r²SCAN run on amorphous InGaZnO4 of low density (5.53 g/cm³), O atom (bonded to 1 In, 1 Ga and 2 Zn; 3.11 Å from the defect) at interstitial H (charge -1; as a hydroxyl; nearest metals Zn at 2.3 Å, Zn at 2.4 Å, Ga at 3.0 Å, In at 3.0 Å and Zn at 3.0 Å) (remark: such values missed their lab check; a learned potential made the glass; metals trap two of the electrons, and in HSE06 such forms are almost never as stable as charge +1; includes a lasting rearrangement of the glass) finished: quadrupole coupling C_Q of ¹⁷O = 2.31 MHz, field-gradient asymmetry η = 0.53